DFT results

PW6B95-D3(BJ)//ωB97X-D3(BJ) run on the gas-phase abstraction Ni(tmeda)Cl2 + NH2 → Ni(CH3N(CH2)CH2CH2N(CH3)CH3)Cl2 + NH3, tmeda: tetramethylethylenediamine (remark: the same calculation in ωB97M-V missed its lab check on transition metals' reaction enthalpies; spin-contaminated) finished: enthalpy of reaction at 298 K = -109.3 kJ/mol